According to LDA+U, Ba2ZrMnO6 [Fm-3m, no. 225] (remark: not the ground state) has a cell volume per atom of 12.7 Å3/atom.
At the MS-PBEl level, Hf2ZrTiN2(010) surface [Amm2, no. 38] (slab thickness = 15.0 Å) shows a WF of 3.46 eV.
According to r2SCAN, TlCdSbBr6(11-20) surface [P312, no. 149] (slab thickness = 7.1 Å) has an electron affinity χ of 3.67 eV.
At the PBEsol level, Mg2Sn5 [P4/mbm, no. 127] shows a cell volume per atom of 25.0 Å3/atom.
At the BEEF-vdW level, HfZr4Zn(110) surface [P4/mmm, no. 123] (slab thickness = 6.6 Å) shows a WF of 4.10 eV.
According to r²SCAN+rVV10, Mn6Ge2P(10-10) surface [P-62m, no. 189] (slab thickness = 21.9 Å) has a magnetization M of 2.06 Bohr magnetons per atom.
According to r²SCAN+D3(BJ), a nanosheet of Ta2CrS6 [C2/m, no. 12] (layer count 1) has a mean nearest-neighbour distance of 2.397 Å, a thickness between the outermost atoms of 2.910 Å, a length of lattice vector a of 3.392 Å and a lattice parameter b of 17.60 Å.
At the HSE06 level, the point defect Sn_{Ge} (site 1 of 2) in γ-GeSe (1 in every 16 substituted) (remark: doubtful: it includes the strain energy of another functional's geometry) shows a ΔE_sub of -0.15 eV.
At the r2SCAN level, WRh3(001) surface [Pmmn, no. 59] (slab thickness = 14.2 Å) shows a D(E) averaged from about 0.2 eV below to about 0.2 eV above EF of 0.974 states/eV per atom.
At the r2SCAN level, the neutral point defect As_{i} in CuGeAsTe [R3m, no. 160] (supercell of 28 atoms) shows a maximum atomic displacement in the host lattice of 1.209 Å.
At the MS0 level, the point defect P_{O} in Na3WO4Cl [P4/nmm, no. 129] (1 in every 16 substituted) (remark: doubtful: it includes the strain energy of another functional's geometry) shows a ΔE_sub of 5.74 eV.
At the PBEsol level, Ru2Rh2Co3 [Cm] shows a magnetization M of 0.79 Bohr magnetons per atom.